Computed values

Task: estimate the DFT (r2SCAN) result for the (11-20) surface of Ta3Ru4Al [R-3m] (4.4 Å film).
Answer: vacuum work function 4.52 eV

Q: What does r2SCAN+D3(BJ) give for VBr<sub>2</sub> [P-3m1, no. 164] (remark: not the ground state)?
A: The lattice constant a is 3.799 Å and the cell parameter along the c axis is 6.135 Å.
Experimentally, it has a = 3.78, c = 6.23 Å (CdI2 type, 298 K).

Task: estimate the hybrid DFT (HSE06) result for La<sub>3</sub>Pd<sub>2</sub>CuAl<sub>3</sub>(10-10) [P-62m, no. 189] (6.3 Å slab).
Answer: density of states within about 0.2 eV of the Fermi energy 0.517 states/eV per atom

Task: estimate the sX-LDA result for Cd<sub>4</sub>ZnSe<sub>2</sub>Te<sub>3</sub>(010) [Imm2, no. 44] (6.6 Å slab).
Answer: IP 5.83 eV